bare W(110) vs. amorphous Si3N4, NH2 and NH densities 4.3 and 4.3 nm⁻², initial uptake of MoCl5 after the inhibitor benzenethiol (100 Pa; a layer with a one-molecule gap in each cell wherever it stays), under 10 Pa of precursor by transition-state theory on rev-vdW-DF2//r²SCAN+rVV10 (no better than guessing on published processes) (remark: this method missed its lab check on sticking probabilities; first steps on ideal surfaces, not a film's selectivity; one patch of a glass that a learned potential made; the slab has a lower form; this approach missed its lab check on selectivity; uptake on Si3N4 may be too high; uptake on W(110) is rough) → lg of the substrate-to-substrate uptake rate ratio, W(110) divided by Si3N4, T = 250 °C 0.0, lg of the substrate-to-substrate uptake rate ratio, W(110) divided by Si3N4, T = 400 °C 0.5, lg of the substrate-to-substrate uptake rate ratio, W(110) divided by Si3N4, T = 550 °C 2.4